Simulation summary

## hexagonal close-packed osmium, neutral O in an interstitial position, 36-site supercell
DFT-PBEsol results
remark: doubtful
mean density of states in a window of roughly ±0.4 eV centred on EF: 0.551 states/eV per atom

## Pd5InP (P4/mmm, tetragonal)
optB88-vdW results
mean density of states in a window of roughly ±0.4 eV centred on EF: 0.208 states/eV per atom